We ran PBEsol on PdNi7 intermetallic (space group P4/mmm, tetragonal) and found that its density of states within about 0.4 eV of the Fermi level is 1.507 states/eV per atom, its spin polarisation near the Fermi level is -63.73 % and its largest spin moment on one atom is 0.692 μB.
We ran EV93 on a neutral W-on-V antisite (5-fold site) in W2V2S5Te3 (space group Pm) (24-atom cell) and found that its density of states within about 0.4 eV of the Fermi level is 0.451 states/eV per atom.
We ran PBEsol on titanium iron aluminum silicide (Ti3FeAl3Si2) (space group P-62m, hexagonal) and found that its density of states within about 0.4 eV of the Fermi level is 0.756 states/eV per atom, its shear modulus (Hill average) is 81.88 GPa, its Young's modulus (Hill average) is 205.4 GPa, its elastic constant C11 is 232.1 GPa, its elastic constant C12 is 95.02 GPa and its elastic constant C13 is 96.82 GPa.
When Nb3In intermetallic (space group P4/mmm, tetragonal) is calculated with optB88-vdW, the density of states within about 0.4 eV of the Fermi level is 0.692 states/eV per atom.
When P_{Te} (3-fold site) in rhodium telluride (Rh5Te8) (space group P-3m1, trigonal) (substituted fraction x = 1/16) is calculated with r²SCAN, the density of states within about 0.4 eV of the Fermi level is 0.551 states/eV per atom.
We ran r²SCAN on palladium copper germanide (Pd6Cu2Ge) (space group C2/m, monoclinic) and found that its density of states within about 0.4 eV of the Fermi level is 0.518 states/eV per atom.
When a neutral In vacancy (site 2 of 2) in Au2In2BiSb (space group P-4m2) (24-atom cell) is calculated with r²SCAN, the density of states within about 0.4 eV of the Fermi level is 0.408 states/eV per atom.
We ran PBEsol on HfZrW4 intermetallic (space group F-43m, cubic) and found that its density of states within about 0.4 eV of the Fermi level is 0.467 states/eV per atom, its shear modulus (Hill average) is 93.60 GPa, its Young's modulus (Hill average) is 247.3 GPa, its elastic constant C11 is 339.1 GPa, its elastic constant C12 is 176.3 GPa and its elastic constant C44 is 102.8 GPa.